Computed values

MACE-MPA-0 (machine-learned potential) gives N₁₀TaV₅ in #8 a volume of 11 Å³/atom. DFT-r2SCAN gives the AlLa₃Pd₆Zn₂(101̄0) surface in #164 (film 14.7 angstroms in thickness) a surface energy of 0.9 J/m2. DFT-PBEsol predicts that the Hg_{Ag} defect in silver arsenate (Ag₃AsO₄) in #218 (1-in-12 replacement) has a density of states within about 0.4 eV of the Fermi level of 0.070 states/eV per atom. DFT-PBEsol predicts that the (001) surface of NbWB in Cmcm (7.9 Å film) has a density of states within about 0.2 eV of the Fermi level of 0.671 states/eV per atom. WC gives the AuBa₂Sr₆(111) surface in #225 (film 21.1 angstroms in thickness) (remark: doubtful) a density of states within about 0.2 eV of the Fermi level of 1.319 states/eV per atom. PET-OMat-S (machine-learned potential) predicts that the Al_{Ti}[0] defect in titanium trialuminide (TiAl₃) in #166 (36-atom cell, Ti-rich growth conditions) has a defect formation energy of 0.1 eV. HISS gives the (11-20) surface of HNiOCl in P63mc (5.0 Å film) (remark: doubtful: it includes the strain energy of another functional's geometry) a surface energy of 0.5 J/m2. DFT-PBEsol predicts that a (111)-oriented slab of vanadium (V) (approximately 8 Å thick, with W on the outermost V sites) has a work function of 4.2 eV.